compound & system & theory & remark & result \\
\hline
free-standing Hf$_{0.5}$Zr$_{0.5}$O$_{2}$ slab (parent phase: polar orthorhombic Pca21, orientation: (111), cation layers: 5) & [001] polar axis, Hf and Zr on alternating atomic planes, adsorption of 3 H$_{2}$O per face plus transfer of 1 H⁺ from the positive to the negative face in each 45 Å² cell & one-shot HSE06 on r2SCAN+rVV10 orbitals and geometries & this method missed its lab check; sensitive to the arrangement of H; the k-mesh can miss a band edge & ionization energy from the bulk VBM at the positive polar surface 7.83 eV; bulk-referenced IP on the negative side of the polarization 6.83 eV \\
a free-standing (001) film of 6 cation layers cut from antipolar orthorhombic (Pbca) ZrO2 & indexed on a 10.1 × 5.3 × 5.1 Å cell, with 5 H2O taken up on each face per 53 Å² cell & one-shot HSE06 on r2SCAN+rVV10 orbitals and geometries & this method missed its lab check; some molecules are loosely bound and turn easily; sensitive to the arrangement of H; the k-mesh can miss a band edge & bulk-referenced IP of the surface with the higher vacuum energy 7.35 eV; ionization energy from the bulk VBM at the surface with the lower vacuum level 6.31 eV \\